Task: estimate the r2SCAN+rVV10 and r2SCAN result for Pb7SnTe8 (Fm-3m, #225).
Answer: average ħω_LO 14 meV

Q: What does r2SCAN meta-GGA give for Sr3Lu4O9 (R3) (at 600 K)?
A: The phonon frequency below which 50% of the heat is carried for a grain size of 100 nm is 51 cm-1 and the phonon frequency below which 90% of the heat is carried for a grain size of 100 nm is 144 cm-1.

Q: What does HSE06 with spin–orbit coupling give for 1T-PtSe2 (P-3m1, #164)?
A: The intrinsic Seebeck coefficient at 300 K is -98 uV/K, the intrinsic Seebeck coefficient at 600 K is -110 uV/K and the intrinsic Seebeck coefficient at 900 K is -106 uV/K.

Task: estimate the r2SCAN meta-GGA result for BaPr2CoS5 (I4/mcm, #140).
Answer: rms vibrational amplitude of sulfur in the c direction at 298 K 0.099 angstrom and rms displacement of S perpendicular to c at 298 K 0.102 angstrom

Q: What does HSE06 with spin–orbit coupling give for Ca5Al2P6 (Pbam)?
A: The Seebeck tensor component S_aa at 600 K without doping is -1066 uV/K, the Seebeck tensor component S_aa at 900 K without doping is -738 uV/K, the Seebeck coefficient S_b of the undoped material at 600 K is -833 uV/K, the Seebeck coefficient S_b of the undoped material at 900 K is -625 uV/K, the Seebeck coefficient S_c of the undoped material at 600 K is 111 uV/K and the Seebeck coefficient S_c of the undoped material at 900 K is 101 uV/K.

Q: What does r2SCAN meta-GGA give for Ba2RhNbO6 (P63/mmc)?
A: The Ba-projected mean phonon frequency is 101 cm-1, the Rh-projected mean phonon frequency is 256 cm-1, the Nb-projected mean phonon frequency is 258 cm-1 and the O-projected mean phonon frequency is 412 cm-1.

Q: What does r2SCAN meta-GGA give for Ca3(BO3)2 (R-3c)?
A: The average second-order on-site IFC of Ca atoms is 140 N/m, the average second-order on-site IFC of B atoms is 615 N/m and the average second-order on-site IFC of O atoms is 300 N/m.

Task: estimate the r2SCAN meta-GGA result for Ba2Y2O5 (C2/m, #12).
Answer: formation energy relative to the convex hull 56 meV atom⁻¹, atomization energy per atom 6.29 eV per atom and mass density 5.66 g/cm^3